DFT results

At the r2SCAN+rVV10 level, tetragonal IrPdPt₂ (P4/mmm, No. 123) (lattice fixed to that of CoPt₂Pd) (remark: doubtful) shows a DOS within ~0.2 eV of EF of 1.541 states/eV per atom.

At the optB88-vdW level, orthorhombic TiW₃ (Ama2, No. 40) (remark: doubtful) shows a DOS within ~0.2 eV of EF of 0.919 states/eV per atom.

At the DFT (PBEsol) level, Ti4GeC2Sb (P-6m2) shows a DOS within ~0.2 eV of EF of 0.537 states/eV per atom.

According to r2SCAN meta-GGA, cubic RuV₂W (Fm3̄m, No. 225) (3 GPa) has a DOS within ~0.2 eV of EF of 0.465 states/eV per atom and a mean Fermi velocity ⟨vF⟩ of 3.367 10⁵ m/s.